RuCp2 adsorbed on Si(111), with one CH3 on each top Si atom, coverage 0.87 per nm², intact / HSE06-D3//r2SCAN+rVV10 (remark: not checked against measurements) / adsorption energy (negative if bound) -0.42 eV
N2 adsorbed on the α-cristobalite SiO2 (101) surface with 2.4 OSiMe3 nm⁻² and 2.4 OH nm⁻², coverage 0.61 per nm², intact / r2SCAN+rVV10 (remark: not checked against measurements; one of several forms of this termination) / adsorption energy (negative if bound) -0.21 eV
H2S adsorbed on aminated monoclinic HfO2(001), with 3.8 bridging NH2 and 3.8 bridging OH per nm², coverage 0.95 per nm², intact / RPBE-D3//r2SCAN+rVV10 (remark: not checked against measurements; the surface is metastable, as it has a lower form) / adsorption energy (negative if bound) -0.39 eV
WF6 on amorphous Al2O3 with 7.2 OH/nm², coverage 0.90 per nm², intact / RPA+rSE@PBEsol//r2SCAN+rVV10 (remark: not checked against measurements; one small patch, and a learned potential made the glass; the surface is metastable, as it has a lower form; a bond of the surface opens) / adsorption energy (negative if bound) -1.20 eV